compound, symmetry, system, theory, remark, result
SnGe, P63/mmc, -, GGA-PBE, doubtful, energy per atom referenced to the P2/c structure 38.02 meV per atom
face-centered cubic Ru, -, -, revPBE, -, average DOS within approximately ±0.2 eV of the Fermi level 1.115 states/eV per atom; Fermi-surface average of vF 6.640 10⁵ m/s
Fe2PtNi, Pmmm, +1% biaxial strain in the (001) plane, GGA-PBEsol, -, maximum first-shell bond length around platinum 2.641 angstrom; out-of-plane strain normal to (001) -0.598 %
ordered Zr0.5Ti0.5PdSi2, "Pm, No. 6", "+2% (100) biaxial strain, out-of-plane dimension fixed", vdW-DF-C09, -, average DOS within approximately ±0.2 eV of the Fermi level 0.313 states/eV per atom
Sr2RuNbO6, "P4/mmm, No. 123", at 4.5 GPa, GGA-PBEsol, -, volume per atom 12.1 Å3/atom
TiSiO4, "F-43m, No. 216", -, GGA-PBE, -, isotropic shear modulus μ (Hill approximation) 25.36 GPa; Young's modulus E in the Hill approximation 70.70 GPa; elastic constant C11 132.4 GPa; elastic constant C12 100.5 GPa; elastic constant C44 34.60 GPa
Sr2TiSnO6, "I4/m, No. 87", under uniaxial strain of +3% in the [110] direction, SevenNet-0 (machine-learned potential), -, strain energy 7.190 meV per atom; uniaxial stress (tension positive) 5.764 GPa
TaAl, "P4/mmm, No. 123", under uniaxial strain of +1% in the [001] direction, GGA-PBE, -, min. optical phonon freq. at Γ (imag. as negative) 203.2 1/cm